Calculated properties

| Compound | Symmetry | System | Theory | VBM depth below vacuum (semi-local functional) [eV] | χ (semilocal DFT) [eV] |
|---|---|---|---|---|---|
| tetragonal GaSbO₄ | I4₁md | (100) facet | r²SCAN+rVV10 | 8.20 | 6.48 |
| monoclinic LiZn₈GaSe₂S₈ | P2₁ | (001) facet | r²SCAN+rVV10 | 6.10 | 3.81 |
| trigonal CaLa₄Si₃O₁₃ | P3̄ | (0001) facet | r²SCAN+rVV10 | 5.43 | 0.27 |
| tetragonal AlPSeS₃ | P4̄ | (110) facet | r²SCAN+rVV10 | 6.85 | 4.76 |